DFT results

According to r2SCAN meta-GGA, Sc5Pt6Al in Immm has a volume per atom of 17.1 Å^3/atom. At the r2SCAN meta-GGA level, Th3AlC3 in P4/mmm shows a volume per atom of 19.0 Å^3/atom. According to r2SCAN meta-GGA, ScHf₂Zn₃ in P4/mmm, No. 123 has a volume per atom of 17.9 Å^3/atom. At the r2SCAN meta-GGA level, CaMg₉Au₃ in C2/m, No. 12 shows a volume per atom of 20.9 Å^3/atom. According to r2SCAN+rVV10, Pb2I3Br in P63mc has a volume per atom of 40.5 Å^3/atom. According to r2SCAN meta-GGA, shandite Co₃InSnS₂ has a volume per atom of 15.4 Å^3/atom. At the r2SCAN+rVV10 level, CsAgBrCl in P4/nmm, No. 129 shows a volume per atom of 33.1 Å^3/atom. At the r2SCAN meta-GGA level, SrMgIn6 in P4/mmm shows a volume per atom of 28.3 Å^3/atom. According to r2SCAN+U+rVV10, BiFe₂Si₂O₉ in P1, No. 1 has a volume per atom of 12.4 Å^3/atom. At the r2SCAN meta-GGA level, Co₇Ir in Fm3̄m, No. 225 shows a volume per atom of 11.5 Å^3/atom. At the r2SCAN meta-GGA level, BaAg₄Sn in F4̄3m, No. 216 shows a volume per atom of 22.7 Å^3/atom. At the r2SCAN meta-GGA level, CaCo₂GeC in Cmcm, No. 63 shows a volume per atom of 13.6 Å^3/atom. At the r2SCAN meta-GGA level, Sc4ZrCu5 in P4/mmm shows a volume per atom of 17.0 Å^3/atom. At the r2SCAN+rVV10 level, Na₂H₂P₂O₇·6H₂O in C2/c, No. 15 shows a volume per atom of 8.9 Å^3/atom. According to r2SCAN meta-GGA, Sr₁₀N₅Br₄Cl in R3̄m, No. 166 has a volume per atom of 24.2 Å^3/atom. At the r2SCAN meta-GGA level, Ra3PaO6 in R-3 shows a volume per atom of 22.0 Å^3/atom. At the r2SCAN+U level, InTi2F8 in Immm shows a volume per atom of 16.7 Å^3/atom. At the r2SCAN+rVV10 level, CrGeON in P4/nmm, No. 129 shows a volume per atom of 13.0 Å^3/atom. At the r2SCAN meta-GGA level, LiTi(CO₃)(PO₄) in P2₁, No. 4 shows a volume per atom of 13.6 Å^3/atom. According to r2SCAN meta-GGA, Ca2Pt5Si2 in P4/mmm has a volume per atom of 17.1 Å^3/atom. According to r2SCAN meta-GGA, MgAlB₄ in P6/mmm, No. 191 has a volume per atom of 8.9 Å^3/atom. According to r2SCAN+rVV10, Ba₃Pb₂Cl₁₀ in R3̄m, No. 166 has a volume per atom of 30.6 Å^3/atom. At the r2SCAN meta-GGA level, DyAuSn in P6₃mc, No. 186 shows a volume per atom of 23.4 Å^3/atom. According to r2SCAN+rVV10, Cs5(AsO4)F2 in Amm2 has a volume per atom of 24.6 Å^3/atom.